| formula | space group | method | remark | result |
|---|---|---|---|---|
| CuAg2O | C2/m, monoclinic | DFT (PBEsol) | - | B_0 127 GPa |
| PbGe2Si2 | Imm2, orthorhombic | HSE06 hybrid DFT | doubtful | calculated minimum vertical band gap 0.231 eV |